WC gives a (110)-oriented surface of L10 FeNi (film thickness 8.7 Å) a total magnetic moment per atom of 1.71 μB/atom.
DFT (r2SCAN) predicts that SrAg6Zn6 [No. 12] has a lattice constant a of 10.67 Å, a lattice parameter b of 9.272 Å and a cell length c of 5.155 Å.
DFT (PBEsol) predicts that a (100)-oriented surface of Ir5Pt [No. 65] (film thickness 3.8 Å) has a work function φ of 5.86 eV.
rVV10 predicts that a 2D sheet of W2SeTe3 [No. 26] (1L nanosheet) (remark: doubtful) has an EA of 3.64 eV.
DFT (r2SCAN) gives IrRuPtNiSi4 [No. 46] an atomic volume of 13.1 Å³ per atom.
MS-PBEl predicts that a 2D sheet of WReS3Se [No. 8] (layer count 3) (remark: doubtful) has a work function φ of 3.89 eV.
DFT (PBEsol) gives Pt2PdNi6 [No. 136] a lowest q = 0 optical phonon frequency ν_opt (minus sign if imaginary) of 64.56 cm-1.
hybrid DFT (HSE06) predicts that a (11-20)-oriented surface of FrPbCO3F [No. 187] (film thickness 5.4 Å) has an EA of 1.20 eV.
DFT (r2SCAN) predicts that Be2Mg4TeSe2S3 [Cm] has a computed E_gap of 2.18 eV.
r2SCAN+SOC gives a (11-20)-oriented surface of LaAuZnAs2 [No. 156] (film thickness 8.6 Å) an EA of 3.19 eV.
hybrid DFT (HSE06) gives the (101) surface of Ni5Ga4Al [P4/mmm] (8.5 Å film) a computed E_gap of 0.00 eV.
r2SCAN+rVV10 gives Mn substituting for Pb in pyrite-type PbO2 [Pa-3] (1 in 8) a computed HOMO-LUMO gap of 0.113 eV.
hybrid DFT (HSE06) gives LaRh2Zn5 [No. 71] a computed E_gap of 0.00 eV.
DFT (r2SCAN) predicts that VFeCoGa [No. 216] (remark: doubtful) has a DOS within ~0.4 eV of EF of 0.684 states/eV per atom, a spin polarisation in the vicinity of the Fermi level of 34.24 % and a maximum local spin moment of 1.151 μ_B.
DFT (PBEsol) predicts that Y2Co3Rh [No. 166] (remark: not the ground state) has a bulk elastic modulus of 115 GPa.
OFR2 predicts that neutral antisite indium on the strontium sublattice (In_Sr) in Sr2Pt4Zn3In [No. 115] (periodic cell with 30 atoms) has a DOS within ~0.4 eV of EF of 0.351 states/eV per atom.
DFT (r2SCAN) gives Ta5Nb4Pd [No. 123] a lattice constant a of 3.298 Å and a cell length c of 16.26 Å.
MACE-MPA-0+D3(BJ) (machine-learned potential) gives CaMg2Hg3O6 [No. 12] a polycrystalline shear wave velocity of 1.903 km/s and a θD^el of 260.7 K.
HSE06+D3(BJ) predicts that a 2D sheet of Sn4SSe7 [No. 8] (layer count 2) (remark: doubtful) has an ionization energy of 6.49 eV.
DFT (PBEsol) gives Pd3Ni3AgAu2In6 [No. 146] a formation energy from the elements of -0.27 eV atom⁻¹.
r2SCAN+rVV10 gives a copper substitutional on gold (Cu_Au) in Ti3Co2Au3 [No. 189] (substitution level 1/9) a substitution energy E_sub of 0.51 eV.
PET-MAD-S 1.6 (machine-learned potential) predicts that a (11-20)-oriented surface of Sn3P4 [No. 166] (film thickness 4.1 Å) has a surface energy of 0.43 J/m2.
DFT (PBEsol) gives a cadmium substitutional on antimony (Cd_Sb) in LaPtSb [No. 194] (substitution level 1/8) (remark: doubtful: the cell's symmetry or starting geometry may have kept it from a lower structure) a lattice constant a of 4.576 Å, a cell length c of 8.104 Å, an avg. dopant–NN distance (3 neighbors) of 2.670 Å and a per-atom volume change ΔV/V0 of -0.435 %.
hybrid DFT (HSE06) predicts that a (010)-oriented surface of Hf3ZrC2N2 [No. 12] (film thickness 8.1 Å) (remark: doubtful: it includes the strain energy of another functional's geometry) has a surface energy of 3.38 J/m2.